DFT results

compound; case; method; remark; lowest temperature of the ALD window (scanned from 50 to 400 °C) [°C]
thermally driven ALD of rhodium on Rh(211) with [Rh(η5-C5H5)(η2-C2H4)2] in the first half-cycle and H2 in the second; doses: 10 Pa for 2 s then 100 Pa for 10 s, with 5 s purges; a mean-field microkinetic model on r2SCAN+rVV10//rev-vdW-DF2 (worse than guessing on published processes); "this model missed its lab check; every site acts as a step edge in the model; the precursor already loosens a ligand as it lands; the model has no sink for the precursor's carbon, so any that stays limits growth; the slab's lower magnetic state isn't used"; 275